First-principles data

r2SCANh run on cubic SnSrO₃ (Pm3̄m) finished: computed energy band gap = 3.2 eV; vs measured: SnSrO3 (perovskite, Pnma): optical gap = 4.06 eV
r2SCANh run on CuPN₂ (I4̄2d) finished: computed energy band gap = 3.0 eV
r²SCAN run on Tl₂GeO₃ (Pnma) finished: computed energy band gap = 1.8 eV
r²SCAN run on ZnCa₂As₂ (Cmc2₁) finished: computed energy band gap = 1.2 eV
r2SCAN+rVV10 run on PaO₂F (R3̄m) finished: computed energy band gap = 3.1 eV
r²SCAN run on Nb₂Hf₃N₆ (P4/mmm) finished: computed energy band gap = 0.0 eV
HSE run on CsC₂N₂I₃ (Pmmn) finished: computed energy band gap = 4.3 eV
GGA-PBE run on Ga₂NiCa (Cmcm) finished: computed energy band gap = 0.0 eV